Simulation summary

r²SCAN+U shifted to the HSE06 gap predicts that triclinic FeAlW₂O₈ (No. 2) has a computed E_onset − Eg of 0.04 eV, an E_onset (direct absorption, α = 10/μm) of 1.25 eV, a direct-transition absorption coefficient α(589 nm) of 4.3 per μm and an ideal solar cell efficiency for a 0.5 μm thick absorber with direct absorption only of 31.6 %.